Computed values

[r2SCAN+rVV10] La4BiTe7 (P-4m2): CIE L* = 60, CIE a* = 0.00, b* = -8, colour coordinate C* (CIELAB) = 8